First-principles data

A freestanding sheet of AlNbTe4 was studied in WC, where its density of states within about 0.4 eV of the Fermi level equals 0.426 states/eV per atom. Within MS2, shandite-type Ni3Pb2Se2 [R-3m] (remark: doubtful) is found to have a density of states within about 0.4 eV of the Fermi level of 0.482 states/eV per atom. Within PBE, MgW [Cmmm, No. 65] (with -1% equibiaxial strain applied parallel to (010)) is found to have a density of states within about 0.4 eV of the Fermi level of 0.549 states/eV per atom. A neutral Co vacancy in CoPd [R-3m] (32-atom cell) was studied in PBE, where its density of states within about 0.4 eV of the Fermi level equals 1.264 states/eV per atom, its spin polarisation near the Fermi level equals -71.37 %, its net spin moment of the cell equals 32.39 μB and its largest spin moment on one atom equals 1.943 μB. Li4Na2HgPb [P4/mmm, No. 123] was studied in PBEsol, where its density of states within about 0.4 eV of the Fermi level equals 0.401 states/eV per atom. Within r2SCAN+rVV10, O substituting for N in ScHfCN [R3m] (25% O) is found to have a density of states within about 0.4 eV of the Fermi level of 0.106 states/eV per atom. Within PBE+D3(BJ), a neutral vacancy on the Se sublattice (VSe) (site 1 of 2) in Hf2SSe2Te [P3m1, No. 156] (24-site supercell) (remark: doubtful) is found to have a density of states within about 0.4 eV of the Fermi level of 0.383 states/eV per atom. Within PBEsol, C substituting for N (next to 2 Cr and 4 Hf) in Hf4CrN5 [I4/m] (1 in 15) is found to have a density of states within about 0.4 eV of the Fermi level of 0.379 states/eV per atom, a spin polarisation near the Fermi level of 11.32 %, a net spin moment of the cell of 5.51 μB and a largest spin moment on one atom of 2.177 μB. Within PW91, Sr3CrN3 [P63/m, No. 176] is found to have a density of states within about 0.4 eV of the Fermi level of 0.261 states/eV per atom. Within LDA, TaMoSe2Te2 [P3m1, No. 156] is found to have a density of states within about 0.4 eV of the Fermi level of 0.440 states/eV per atom. Zr substituting for Hf (site 1 of 2) in Hf2Ti2NbN5 [R3m] (16.7% Zr) was studied in r²SCAN, where its density of states within about 0.4 eV of the Fermi level equals 0.369 states/eV per atom. B2 LuAu [Pm-3m] was studied in PBEsol+SOC, where its density of states within about 0.4 eV of the Fermi level equals 0.533 states/eV per atom.